r²SCAN run on cubic quicklime (CaO) (Fm-3m, #225), (211) surface plane, slab thickness 15.6 Å, stepped termination, in-plane cell 6.78 Å × 8.30 Å (remark: may be a surface state) finished: depth of the highest filled level below the vacuum level = 3.93 eV